orthorhombic ordered Ga0.25Al0.75P (Pmm2), neutral antisite aluminum on the gallium sublattice, 32-atom supercell under -0.75% (100) biaxial strain ({110} of the parent cubic lattice) | HSE06 | calculated widest gap near the Fermi level: 2.191 eV | calculated gap between filled and empty levels: 2.191 eV
tetragonal Pd1 Rh2 (I4/mmm), nickel substituting for rhodium, 1 out of 18 | LDA | density of states within about 0.4 eV of the Fermi level: 1.672 states/eV per atom | spin polarisation near the Fermi level: -0.05 % | net spin moment of the cell: 0.404 μB | largest spin moment on one atom: 0.094 μB
breyite (CaSiO3) (P-1), Se substituting for O (site 1 of 9), 1 in 36 | GW (G0W0@r2SCAN) | calculated widest gap near the Fermi level: 6.226 eV | calculated gap between filled and empty levels: 6.226 eV
orthorhombic Mg3 Os6 Ta2 Ti1 (Cmmm) | HSE06 | calculated band gap: 0.00 eV
Ru2Al3 (I4/mmm) | vdW-DF | density of states within about 0.4 eV of the Fermi level: 0.347 states/eV per atom
SrAu2Ge2 (P4/nmm) | PET-OMat-S (machine-learned potential) | bulk modulus: 68 GPa
TiPt3S3Te4Se (Cm) | r2SCAN+D3(BJ) | mean distance from Se to its 3 nearest neighbours: 2.641 Å | mean distance from Te to its 3 nearest neighbours: 2.696 Å
orthorhombic Hf3 In1 N1 (Cmcm), neutral hafnium vacancy (14-fold site), 30-atom host supercell, chemical potentials taken from the elemental phases | PET-OMAD-S (machine-learned potential) | formation energy: 2.64 eV
trigonal ordered Sc0.25In0.25Al0.5N (P3m1), neutral indium vacancy, 32-atom simulation cell | r2SCAN | mean outward shift of the defect site's first shell of neighbours: 0.087 Å | largest shift of a host atom: 0.166 Å
monoclinic S5 Se1 Zn6 (Pm), neutral sulfur self-interstitial, 24-atom host supercell, chemical potentials taken from the elemental phases | LDA (remark: doubtful: it includes the strain energy of another functional's geometry) | formation energy: 1.68 eV
ScZn2 (P63/mmc), Mg substituting for Zn (6-fold site), 1 in 24 | AM05 | density of states within about 0.4 eV of the Fermi level: 0.886 states/eV per atom
rhombohedral ordered Mg0.2Cd0.2Hg0.6S (R3m), (11-20)-oriented surface, 6.2-Å-thick slab | PET-OMAD-S (machine-learned potential) | surface energy: 0.37 J/m2
orthorhombic Co3 Mo2 Si4 (Imm2) | r2SCAN | volume: 13.5 Å³/atom
tetragonal ordered Ir3In0.5Al0.5 (P4/mmm), neutral antisite iridium on the aluminum sublattice, 32-atom simulation cell | HSE06 | density of states within about 0.4 eV of the Fermi level: 0.640 states/eV per atom
trigonal Br6 Cd1 Mn2 (P-31m), isolated sheet, 2-layer stack | HSE06 | ionization potential: 7.38 eV
monoclinic Ag3 Ga2 Zn3 (C2/m) | PET-OMAD-S (machine-learned potential) (remark: doubtful: it relaxed to a cell whose proportions differ from the given one's by over 8%) | formation energy: -0.03 eV/atom
SrCaCr2O8 (I-4m2), (100) surface, 11.1 Å film | SG4 | ionization potential: 7.09 eV
tetragonal B1 Ga1 Zr4 (P4/mcc) | MACE-MPA-0 (machine-learned potential) | volume: 18.6 Å³/atom
CsRb3Na2As2 (P3m1) | GW (G0W0@r2SCAN) | calculated band gap: 0.75 eV
tetragonal Al5 Cu1 Ir4 (P4/mmm) | SevenNet-0 (machine-learned potential) | volume: 13.6 Å³/atom
trigonal C5 N1 Nb6 (P-31m) | PBEsol | elastic constant C33: 592.8 GPa | elastic constant C44: 92.58 GPa | Poisson's ratio (Hill average): 0.304 | longitudinal speed of sound in a polycrystal: 7.975 km/s | transverse speed of sound in a polycrystal: 4.231 km/s | elastic Debye temperature: 635.5 K
SrCaPd4In2 (P-6m2), neutral In vacancy, 32-atom cell | HSE06 | density of states within about 0.4 eV of the Fermi level: 0.366 states/eV per atom
Ti8Ta6Al (R-3), (10-11) surface, 11.8 Å film | PBEsol | density of states within about 0.2 eV of the Fermi level: 1.222 states/eV per atom
orthorhombic C2 Ge3 (Imm2), neutral hydrogen interstitial, 30-atom cell, Ge-rich growth conditions | r2SCAN | formation energy: 1.49 eV
triclinic As1 Sb1 Sn1 Sr2 (P-1), neutral tin vacancy, 30-atom host supercell, chemical potentials taken from the elemental phases | BEEF-vdW (remark: doubtful: it includes the strain energy of another functional's geometry) | formation energy: 1.07 eV
monoclinic Ag5 La2 Zn3 (C2) | PBEsol+D3 | density of states within about 0.4 eV of the Fermi level: 0.653 states/eV per atom
trigonal Bi2 La3 S1 (P-3m1), (11-20)-oriented surface, 8.9-Å-thick slab | HISS | calculated band gap: 0.00 eV
orthorhombic O2 Te1 (Pmc21) | LAK | median energy of the optical transitions: 7.135 eV
Hf5ZrFeAs2 (Amm2) | PET-OMat-S (machine-learned potential) | formation energy: -0.61 eV/atom
Pd5Al6 (C2/m), neutral Pd-on-Al antisite (13-fold site), 33-atom cell | HSE06 | density of states within about 0.4 eV of the Fermi level: 0.289 states/eV per atom
monoclinic Fe1 Nb1 O6 Ta1 (Cm) | HSE06 | mean distance from Nb to its 4 nearest neighbours: 1.895 Å | mean distance from Ta to its 4 nearest neighbours: 1.903 Å
triclinic Ca2 Cl2 Ni1 O10 Te4 (P-1), neutral chlorine vacancy, 38-atom simulation cell | r2SCAN | net spin moment of the cell: 3 μB | largest spin moment on one atom: 1.640 μB